When a surface Ga atom (bonded to 3 N, and to F of the adsorbate; 0.2 Å below the adsorbate-free surface's top heavy atom) beside reacted hexafluoroacetylacetone (enol) (split into C5HF6O2 (on Ga and N) and H (on N)) on bare (101̄0) face of GaN (adsorbate coverage of 1.01 per nm²) is calculated with PBEsol ΔSCF on r2SCAN+rVV10 geometries (remark: its lab check passed, but had no case like this; its calibration, in a metal, may not carry over; other products may be lower), the Ga 2p3/2 core-level binding energy (CLBE, from the surface's pre-adsorption vacuum level, aligned to one measured peak) is 1122.78 eV.
We ran HSE06 ΔSCF on r2SCAN+rVV10 geometries on a surface Ga atom (bonded to 3 O, and to O of the adsorbate; 0.4 Å below the adsorbate-free surface's top heavy atom) beside intact adsorbed acetic acid on adsorbate-free β-Ga₂O₃(010) (adsorbate coverage of 0.73 per nm²) (remark: its lab check passed, but had no case like this; the surface is metastable, as it has a lower form; its calibration, in a metal, may not carry over; at best metastable, as a reacted form is lower; a bond of the surface opens) and found that its Ga 2p3/2 core-level binding energy (CLBE, from the surface's pre-adsorption vacuum level, aligned to one measured peak) is 1123.45 eV.
When a surface Ga atom (bonded to 4 O, and to F of the adsorbate; 1.1 Å below the adsorbate-free surface's top heavy atom) beside the adsorbed product of the step O-H* + O-MoF5* → (O)2MoF4* + HF (earlier: MoF6 binds at O-H and loses F as HF) on a-InGaZnO₄ functionalized with OH at 6.9 groups/nm² (adsorbate coverage of 0.86 per nm²) is calculated with PBEsol ΔSCF on r2SCAN+rVV10 geometries (remark: its lab check passed, but had no case like this; one small patch, and a learned potential made the glass; the surface is metastable, as it has a lower form; its calibration, in a metal, may not carry over; the product may have lower forms), the Ga 2p3/2 core-level binding energy (CLBE, from the surface's pre-adsorption vacuum level, aligned to one measured peak) is 1122.29 eV.
We ran HSE06 ΔSCF on r2SCAN+rVV10 geometries on a Ga atom (bonded to 3 C, and to O of the surface) of intact adsorbed Ga(iPr)3 on α-cristobalite SiO2(101) with 4.9 single silanols per nm² (coverage 0.61 per nm²) (remark: its lab check passed, but had no case like this; its calibration, in a metal, may not carry over) and found that its Ga 2p3/2 core-level binding energy (CLBE, from the surface's pre-adsorption vacuum level, aligned to one measured peak) is 1121.39 eV.